{"compound": "Mg6PtBi2", "space_group": "P-62m", "method": "r2SCAN", "mean Bader basin volume (Mg) [Å³]": 7.8, "mean Bader basin volume (Pt) [Å³]": 54.0, "mean Bader basin volume (Bi) [Å³]": 53.0}
{"compound": "NdAu3Al7", "space_group": "R-3c", "method": "r2SCAN", "states at the Fermi level [per eV per atom]": 0.18}
{"compound": "Li2MnGeSe4", "space_group": "Pmn21", "method": "r2SCAN shifted to the HSE06 gap", "theoretical onset above band gap [eV]": 0.07, "onset of direct absorption at 10 per μm [eV]": 2.85, "direct absorption at 589 nm [per μm]": 0.00, "efficiency of an ideal solar cell 0.5 μm thick by direct absorption [%]": 8.9}
{"compound": "ScIn2Ga", "space_group": "P4/mmm", "method": "r2SCAN", "interband ε2 (0.5 eV)": 29, "interband ε2 (0.75 eV)": 18, "interband ε2 (1 eV)": 41, "interband ε2 (1.25 eV)": 35, "interband ε2 (1.5 eV)": 42, "interband ε2 (2 eV)": 29}
{"compound": "La6Ge3TeSe2", "space_group": "C2/m", "method": "r2SCAN+rVV10", "plasma frequency [eV]": 1.02, "rms Fermi velocity [×10⁵ m/s]": 3.26, "resistivity times mean free path [×10⁻¹⁶ Ω m²]": 169, "lowest plasma frequency [eV]": 0.86, "highest plasma frequency [eV]": 1.15, "resistivity times mean free path along best axis [×10⁻¹⁶ Ω m²]": 142}
{"compound": "Y9AlSi3S21", "space_group": "R3", "method": "r2SCAN", "electron effective mass [electron masses]": 0.98}
{"compound": "MnInGaO4", "space_group": "Imma", "method": "r2SCAN+U", "electron effective mass [electron masses]": 0.26}
{"compound": "YAu2Zn3", "space_group": "C2/m", "method": "r2SCAN", "interband ε2 (3 eV)": 12, "interband ε2 (5 eV)": 6.4}
{"compound": "CsRb2BP2", "space_group": "C2/c", "method": "r2SCAN+rVV10", "electron mass (along b) [m_e]": 0.48, "electron mass (at 8° from the normal to the ab plane) [m_e]": 0.55, "electron mass (at 8° from a) [m_e]": 0.70}
{"compound": "La4RhAl12", "space_group": "Im-3m", "method": "r2SCAN", "interband ε2 (0.5 eV)": 68, "interband ε2 (0.75 eV)": 39, "interband ε2 (1 eV)": 44, "interband ε2 (1.25 eV)": 34, "interband ε2 (1.5 eV)": 28, "interband ε2 (2 eV)": 27}
{"compound": "LaMnInSe3", "space_group": "Cmcm", "method": "r2SCAN+rVV10", "theoretical least direct gap [eV]": 1.59}
{"compound": "CaCrAs2O7", "space_group": "P2_1/c", "method": "r2SCAN+U", "field gradient Vzz (Ca) [×10²¹ V/m²]": 3.85, "field gradient's asymmetry (Ca)": 0.70, "quadrupole coupling size (Ca) [MHz]": 3.80, "highest NQR line (Ca) [MHz]": 0.771, "field gradient Vzz (Cr) [×10²¹ V/m²]": -2.52, "field gradient's asymmetry (Cr)": 0.89}